Calculated properties

At the optB86b-vdW on r2SCAN geometries level, solute Cd atoms in Ru1 Ti1 (space group Pm-3m) (chemical-potential range limited by precipitation of the pure elements or by vacancies forming spontaneously, without other compounds as competing phases) (remark: the same calculation in r2SCAN missed its lab check; may not be converged with the cell's size; this route is in doubt) shows an equilibrium activation energy for diffusion by the Ti vacancy mechanism, relative to its most stable site (Ru-rich limit) of 4.76 eV and an equilibrium Ea for Ti-vacancy-assisted diffusion from the ground-state site, Ti-rich of 7.21 eV.
At the PBEsol (partly with r2SCAN force constants) + T-matrix and Boltzmann transport level, interstitial P in β-Si3N4 (space group P63/m) (charge +2, 1 unpaired electron, no free-carrier scattering, 1e20 defects/cm³, averaged over directions) (remark: the same calculation in r2SCAN missed its lab check on dopants that give free carriers; the defect's scattering is probably a little low; leaves out scattering by the defect's spin or reorientation; this method makes the pure crystal's conductivity far too high) shows a lattice thermal conductivity at 300 K with a boundary scattering length of 20 nm of 17.7 W m-1 K-1, a lattice thermal conductivity at 300 K with a boundary scattering length of 100 nm of 35.1 W m-1 K-1 and a lattice thermal conductivity at 300 K with a boundary scattering length of 1000 nm of 59.5 W m-1 K-1.